With transition-state theory on ωB97M-V//r2SCAN+rVV10, we obtain for bis(cyclopentadienyl)ruthenium adsorbed on a full inhibitor layer of butylphosphonic acid (bound by BuPO3H2 + OH* → PC4H10O3* + H2O; 0.7 per nm²) on methylated amorphous SiO2 with 2.8 Si-CH3/nm² and 1.4 OH/nm² (model of SiOCH) (in-plane cell area 1.45 nm²) (remark: not checked against measurements; one patch of a glass that a learned potential made; the slab may have a lower form; with estimated vibrations) an Arrhenius activation energy of molecular desorption at 250 °C of 0.71 eV, a log10 of the rate coefficient for molecular desorption in s⁻¹ at 150 °C of 7.8, a log10 of the rate coefficient for molecular desorption in s⁻¹ at 250 °C of 9.5 and a log10 of the rate coefficient for molecular desorption in s⁻¹ at 350 °C of 10.5.